According to harmonic transition-state theory on rev-vdW-DF2, the reaction MoF6* → MoF5* + F* on Mo(110) precovered with 14.3 Al per nm² (1.12 nm² cell) (remark: this method missed its lab check on clean surfaces' barriers; the saddle is mainly another motion than the bond's breaking; may be too fast, as any rise to the separated fragments isn't counted) has a log10 of the reaction probability per collision from the gas (300 °C) of 0.0.
At the HSE06-D3(BJ)//r2SCAN+rVV10 level, the ligand transfer F* + SiCl(CH3)3 → Cl* + SiF(CH3)3, which hands Cl to a top Al atom (originally bonded to 2 O and 2 F) on fluorinated α-Al2O3(0001) with 10.2 F/nm² (1.37 nm² cell) (remark: r2SCAN+rVV10 missed its lab check on barriers; a more strongly bound state lies off this path; the starting site has a lower form) shows an overall barrier (largest rise from any state to a later one, desorption included) of 0.88 eV.
According to B2GP-PLYP-D3(BJ)//ωB97X-D3(BJ), the gas-phase dissociative ionization e⁻ + Cr(C6H6)(CO)2 → Cr(C6H6)(CO)⁺ + CO + 2 e⁻ (remark: not checked against measurements; a ground state's spin is unsure; spin-contaminated) has a thermochemical threshold energy at 0 K of 6.55 eV.
At the r2SCAN level, a Zn atom (bonded to 4 O; 3.58 Å from the defect) at an O vacancy with one H 2.7 Å away (charge -1; as H on metal; the missing O was bonded to 1 In, 1 Ga and 1 Zn; the metals nearest to the vacant site are In at 1.3 Å, Ga at 1.6 Å, Zn at 2.7 Å, In at 3.1 Å and Ga at 3.4 Å) in non-crystalline InGaZnO4 formed by cooling at 270 kelvin per picosecond (remark: not checked against measurements; a learned potential made the glass; metals trap two of the electrons, and in HSE06 such forms are almost never as stable as charge +1; without the cell's charged background, about 0.2 eV higher per unit of positive charge; with the core hole its sign may differ) shows an initial-state Zn 1s binding-energy shift (relative to its element's mean in the defect-free film) of -0.04 eV and an initial-state Zn 1s binding-energy shift (relative to the same atom without the defect) of -0.01 eV.
At the RPBE level, B migration in bulk Rh (remark: the same calculation in r2SCAN missed its lab check) shows an activation energy including any defect formation of 2.04 eV.
According to HSE06, Co_i in zinc blende SiGe (F-43m, #216) (an ordered alloy, charge 0, spin 3/2, about Td symmetry, nucleus: Ge with 4 Si at 2.40 to 2.43 Å and 1 Co at 2.80 Å, 2.8 Å from the atom with the most spin, mean of 6 alike) has a net spin on the atom (in its Voronoi cell) of 0.000 electrons, a net s spin on the atom (in its PAW sphere) of 0.005 electrons, a net p spin on the atom (in its PAW sphere) of -0.009 electrons and a net d spin on the atom (in its PAW sphere) of 0.004 electrons.
According to r2SCAN on r2SCAN+rVV10 geometries, a substrate-free HfO2 film with a thickness of 8 cation layers, cut parallel to the (011) plane of the polar Pca21 crystal (polar axis c, bare) (remark: not checked against measurements) has an energy of the crystal that it was cut from relative to the bulk monoclinic (P21/c) phase of 61.7 meV per cation.
According to ωB97M-V//r2SCAN+rVV10, pyridine adsorbate on pristine GaSb(110) (coverage 0.63 per nm², intact) (remark: the same calculation in r2SCAN+rVV10 missed its lab check) has an adsorption energy (negative if bound) of -1.39 eV.
At the r2SCAN-D4/SMD//B3LYP-D4 level, the cleavage of the Ge–O bond by HF in water for the Ge(OH)3-OGe(OH)3 cluster model of GeO2 (4 further explicit waters, etchant at 1 mol/L, associative path) (remark: this method missed its lab check) shows a Gibbs energy of the reactant complex relative to the separated reactants (25 °C) of 1.5 kJ/mol, a Gibbs energy of the first transition state relative to the separated reactants (Ge-F forms, 25 °C) of 17.9 kJ/mol, a Gibbs energy of the intermediate relative to the separated reactants (adduct, 25 °C) of -2.0 kJ/mol, a Gibbs energy of the second transition state relative to the separated reactants (Ge-O breaks and H transfer, 25 °C) of 22.2 kJ/mol and a Gibbs energy of the product complex relative to the separated reactants (25 °C) of 2.8 kJ/mol.
According to PBE0-D3(BJ)/SMD//B3LYP-D4 with 12 explicit outer waters, the solution-phase equilibrium [Au(SO4)(H2O)]⁻ ⇄ [Au(SO4)(OH)]²⁻ + H⁺ (solvent: water) (ligand, in any protonation state: sulfate) (remark: the same calculation in ωB97M-V/SMD missed its lab check; the method's mean absolute error on like measurements is 2.2 log units) has a pKa at 25 °C of 7.5.
At the r2SCAN level, H interstitial in the interfacial region of Al2O3 on In-terminated (001) InP (6.1 Å into the InP from interface 2, the lower cation-terminated (001) face of InP against Al2O3, bonded to 1 P at charge +1, bonded to 1 In at charge -1) (remark: one site in one model; its depth differs with its charge; the same calculation in HSE06 missed its lab check) shows an effective correlation energy U (charge 0) of -0.38 eV.
According to TASK, a Ga vacancy near the interface of a SiO2 layer on a GaN(1-100) substrate (3.4 Å into the GaN from interface 2, at a site bonded to 4 N) (remark: one site in one model; one charge is only metastable; the defect moves or rebonds away from this site; not converged with the cell's size; the same calculation in HSE06 missed its lab check) has a transition level above valence band of GaN (+4/+3) of -0.33 eV.
According to r2SCAN with half a core hole, an O atom (neighbours Ga at 1.86 Å (which has 5 O), Ga at 1.87 Å (4 O), Ga at 1.93 Å (5 O)) in amorphous In-Ga-Zn oxide (In:Ga:Zn = 2:3:1) (defect-free, quenched sample 4, 1 eV broadening, energy scale calibrated to ZnO's measured peak) (remark: not checked against measurements; a learned potential made the glass) has a peak cross-section of the O K-edge absorption (1st of 2 peaks) of 1.63 Mb and a peak cross-section of the O K-edge absorption (2nd of 2 peaks) of 0.54 Mb.
At the r2SCAN level, the 13 O atoms (those within 4 Å of the defect) at interstitial H (charge -1; as H on metal; nearest metals In at 2.0 Å, In at 2.0 Å, Ga at 3.0 Å, Ga at 3.2 Å and In at 3.5 Å) in amorphous indium-gallium oxide (2:1 In:Ga) (remark: not checked against measurements; a learned potential made the glass; usually not the lowest form at this charge; includes a lasting rearrangement of the glass; without the cell's charged background, about 0.2 eV higher per unit of positive charge) shows a mean initial-state O 1s binding-energy shift (relative to the same atoms without the defect) of -0.03 eV.
According to a mean-field microkinetic model on r2SCAN+rVV10//rev-vdW-DF2 (worse than guessing on published processes), the Co/Si-terminated CoSi2(110) surface dosed with Co(tmeda)Cl2 and then SiH2I2 during thermal ALD of CoSi2 (doses: 10 Pa for 2 s then 100 Pa for 10 s, with 5 s purges, tmeda: tetramethylethylenediamine) (remark: this model missed its lab check; growth from the precursor alone may be false; the model has no sink for the precursor's carbon, so any that stays limits growth; some by-products' volatility is assumed; no growth of CoSi2, with solid C favoured; that may be false, as this functional puts deposition too far uphill; not yet steady) has a net Co growth per cycle (200 °C) of 0.023 atoms/nm² and a net Si growth per cycle (200 °C) of 0.046 atoms/nm².
According to rev-vdW-DF2, CH3CHOH adsorbed on Ru(0001) precovered with 1,5-cyclooctadiene at 1.3 molecules per nm² (1.59 nm² cell, cod: 1,5-cyclooctadiene) (remark: this method missed its lab check on clean surfaces) has a formation energy (against CH4(g), H2O(g) and H2(g)) of 1.44 eV.